compound  symmetry  theory  result
Cu2I4BrCl  Pm  DFT-r2SCAN  average distance d_avg from Br to the 2 nearest atoms 2.471 Å; average distance d_avg from Cl to the 2 nearest atoms 2.372 Å
Na2CdSiSe4  I-4, no. 82  DFT-HSE06  calculated maximum bandgap in the neighbourhood of the Fermi energy 2.966 eV; calculated E_LUMO − E_HOMO 2.966 eV